bare amorphous InGaZnO4, etch step COF2(g) → COF (on 1 Ga and 1 O) + F (on 2 Zn), with the surface's O-Ga and In-O formed (COF2 breaking its C-F bond), 1.16 nm² cell by rev-vdW-DF2//r2SCAN+rVV10 (remark: not checked against measurements; a higher saddle may lie on the way; one patch of a glass that a learned potential made; the path starts from an adduct; the saddle covers only a later part of the step) => activation barrier (from the adsorbed state) 0.26 eV, transition-state energy (relative to the separated reactants) -0.75 eV, overall barrier (largest rise from any state to a later one) 0.26 eV
α-cristobalite SiO2(101) with 4.9 single silanols per nm², reaction Ge-O-H* + SiCl4 → Ge-O-SiCl3* + HCl (next cycle's ligand exchange; following O-H* + GeCl4 → O-GeCl3* + HCl and then O-GeCl3* + H2O → O-GeCl2(OH)* + HCl and then O-GeCl2(OH)* + H2O → O-GeCl(OH)2* + HCl and then O-GeCl(OH)2* + H2O → O-Ge(OH)3* + HCl; the grafted Ge is bonded to one O of the surface), 1.63 nm² cell by r2SCAN+rVV10 (remark: this method missed its lab check on barriers; a lower path may exist) => activation barrier (from the adsorbed state) 0.82 eV, transition-state energy (relative to the separated reactants) 0.35 eV, reverse barrier (from the adsorbed products) 1.08 eV, overall barrier (largest rise from any state to a later one, desorption included) 0.82 eV
hydroxylated α-Al2O3 (0001) with a bridging OH density of 15.3 nm⁻², reaction O-H* + YCp3 → O-Y(C5H5)2* + CpH (first ligand exchange), 1.37 nm² supercell by r2SCAN+rVV10 (remark: this method missed its lab check on barriers) => activation barrier (from the adsorbed state) 1.04 eV, transition-state energy (relative to the separated reactants) 0.01 eV, reverse barrier (from the adsorbed products) 1.06 eV, overall barrier (largest rise from any state to a later one, desorption included) 1.04 eV
H-covered Ge(110) with one adatom bound to each topmost Ge, etch step (*Ge)(*GeH)GeF2 → the surface without it + GeF2(g) (GeF2 leaving; once the site has reacted with 1 HF), 1.36 nm² surface cell by r2SCAN+rVV10 (remark: this method missed its lab check on barriers) => activation barrier 1.61 eV, reverse barrier (from the adsorbed products) 0.67 eV
amorphous phase of Zn2SiO4, reaction Si-O + H2 → Si-H + H-O of one molecule with one Si-O bond, at the bond with the lowest TS energy found by r2SCAN+rVV10 (remark: barely checked against measurements; a learned potential made the glass; probably about 0.2 eV too low, to judge by coupled cluster on molecules; the search is unsure in glasses with a metal; reducing the cations instead may be far more favourable; a higher saddle may lie on the way; includes the molecule's move from another atom, where it may react more easily) => activation barrier (from the molecule's lowest state beside the bond) 1.19 eV
4H-SiC(000-1):H (1 H per top C), etch step (*Si)2CH2 + H(g) → (*Si)CH3 + *Si• (H• breaking the C-Si back bond, from the C side; once the site has reacted with 1 H2), 0.98 nm² surface cell by rev-vdW-DF2//r2SCAN+rVV10 (remark: r2SCAN+rVV10 missed its lab check on barriers; a lower path may exist; for an etchant aimed at that atom, though a free one may go elsewhere; on the hexagonally stacked one of this polytype's two terraces; semilocal DFT tends to lower or remove radicals' barriers) => activation barrier (from the adsorbed state) 0.21 eV, transition-state energy (relative to the separated reactants) 0.11 eV, reverse barrier 1.87 eV, overall barrier (largest rise from any state to a later one) 0.21 eV
hydroxylated monoclinic HfO2(-111) with 2.3×10¹⁴ cm⁻² terminal and 2.3×10¹⁴ cm⁻² bridging OH groups, reaction O-H* + O-AlMe(OiPr)* → (O)2Al(OiPr)* + CH4 (later ligand exchange; following O-H* + AlMe2(OiPr) → O-AlMe(OiPr)* + CH4; the grafted Al is bonded to one O and one OH of the surface), 1.31 nm² surface cell by rev-vdW-DF2//r2SCAN+rVV10 (remark: r2SCAN+rVV10 missed its lab check on barriers) => activation barrier 1.66 eV, reverse barrier (from the adsorbed products) 0.99 eV
(001)-oriented tetragonal SrTiO3 with a clean SrO-terminated surface, etch step PF3(g) → F (on 3 Sr and 1 Ti) + PF2 (on 1 O and 2 Sr), with the surface's Ti-O, Sr-O and Sr-O parted (PF3 breaking its P-F bond), 1.21 nm² surface cell by RPBE//r2SCAN+rVV10 (remark: not checked against measurements; the path starts from an adduct; the saddle covers only a later part of the step; the saddle may be that of another motion) => activation barrier (from the start of the path) -0.32 eV, transition-state energy (relative to the separated reactants) -2.36 eV, overall barrier (largest rise from any state to a later one) 0.00 eV
β-Si3N4(0001) with 6.0 NH2 and 6.0 NH per nm², reaction N-H* + Sb(OEt)3 → N-Sb(OEt)2* + EtOH (first ligand exchange), 1.50 nm² cell by rev-vdW-DF2//r2SCAN+rVV10 (remark: r2SCAN+rVV10 missed its lab check on barriers) => activation barrier (from the adsorbed state) 0.84 eV, transition-state energy (relative to the separated reactants) -0.01 eV, reverse barrier (from the adsorbed products) 0.69 eV, overall barrier (largest rise from any state to a later one, desorption included) 0.84 eV
hydroxylated bixbyite In2O3(111), with 3.4 bridging OH per nm², reaction O-Ga(NMe2)2* + H2O → O-Ga(NMe2)(OH)* + HNMe2 (co-reactant's ligand exchange; following O-H* + Ga(NMe2)3 → O-Ga(NMe2)2* + HNMe2; the grafted Ga is bonded to two O of the surface), 1.78 nm² cell by r2SCAN+rVV10 (remark: this method missed its lab check on barriers; a higher saddle may lie on the way; the barrier may be largely the molecule's release from another site) => activation barrier (from the adsorbed state) 1.55 eV, transition-state energy (relative to the separated reactants) 0.27 eV, reverse barrier (from the adsorbed products) 1.37 eV
clean Si0.5Ge0.5(001)-(2×1) with a_in-plane = a_Si (ε = −2.0%), reaction BH3(g) → BH2* + H* (dissociative adsorption; BH2 goes to the Ge atom and H to the Si atom) at the two atoms of one dimer (bare Si and bare Ge), 2.36 nm² surface cell by rev-vdW-DF2//r2SCAN+rVV10 (remark: r2SCAN+rVV10 missed its lab check on barriers; one random arrangement of the alloy) => activation barrier (from the adsorbed state) 0.14 eV, transition-state energy (relative to the separated reactants) -1.36 eV
otherwise clean AlN(11-20), reaction Cl* + H* → HCl(g) (recombinative desorption) at two bonded surface atoms (Al-Cl and N-H), 1.07 nm² cell by rev-vdW-DF2//r2SCAN+rVV10 (remark: r2SCAN+rVV10 missed its lab check on barriers; a lower path may exist; no saddle was found) => activation barrier 2.46 eV